Computed values

Crystal, Space group, Functional, Result
orthorhombic SrPtSn₂, "Cmcm, #63", r²SCAN, Pt 5d electron count per atom (filled states) 9.1; band center ε_5d − EF of occupied Pt states -3.57 eV; Sn 5s electron count per atom (filled states) 1.5; band center ε_5s − EF of occupied Sn states -7.62 eV; Sn 5p electron count per atom (filled states) 3.0; band center ε_5p − EF of occupied Sn states -2.88 eV
Eu2GeB2O8, Pbcn, r²SCAN, Ge 4p electron count per atom (filled states) 1.0; occupied Ge 4p band center relative to the valence band maximum -4.50 eV; B 2p electron count per atom (filled states) 1.0; occupied B 2p band center relative to the valence band maximum -5.57 eV; O 2p electron count per atom (filled states) 4.9; occupied O 2p band center relative to the valence band maximum -2.97 eV
MoRhPdPt, P4mm, r²SCAN, Mo 4d electron count per atom (filled states) 5.1; band center ε_4d − EF of occupied Mo states -3.16 eV; Rh 4d electron count per atom (filled states) 8.2; band center ε_4d − EF of occupied Rh states -2.98 eV; Pd 4d electron count per atom (filled states) 9.3; band center ε_4d − EF of occupied Pd states -2.70 eV
orthorhombic InSnP₁₄, "Pnma, #62", r²SCAN, In 5s electron count per atom (filled states) 1.2; band center ε_5s − EF of occupied In states -6.95 eV; In 5p electron count per atom (filled states) 1.6; band center ε_5p − EF of occupied In states -5.92 eV; Sn 5s electron count per atom (filled states) 1.8; band center ε_5s − EF of occupied Sn states -6.92 eV